Platinum substituting for tellurium in hexagonal gallium(II) telluride (1 in 16) was studied in vdW-DF3-opt1 (remark: doubtful: it includes the strain energy of another functional's geometry), where its substitution energy equals 1.31 eV.